First-principles data

PET-OMat-S (machine-learned potential) gives BaLi4As2 in #166 a G_VRH of 28.51 GPa, a Young's modulus (Voigt–Reuss–Hill average) of 66.84 GPa, a C11 of 79.39 GPa, a C12 of 15.20 GPa, a C13 of 9.22 GPa and a C33 of 79.92 GPa.